Compound	Space group	Functional	Remark	ΔE$_{mix}$ vs. Cm Li$_{2}$SnGeS$_{4}$ and Cm Li$_{2}$SnGeSe$_{4}$ [meV per atom]
Li2SnGeSeS3	Cm	SevenNet-l3i5 (machine-learned potential)	doubtful: the cell and its end members may not have kept one structure	5.236